At the PET-OMat-S (machine-learned potential) level, TiRu₂RhAl₂ (space group P4mm) (remark: without LO-TO splitting) shows a highest phonon wavenumber at q = 0 (without LO–TO splitting) of 356 cm^-1.
At the GGA-PBEsol level, CuAu-type In₀.₅Ga₀.₅P (-2.4% biaxial strain in the (001) plane) shows a minimum optical phonon frequency ω_min at the Γ point (imaginary modes negative) of 74.37 cm^-1.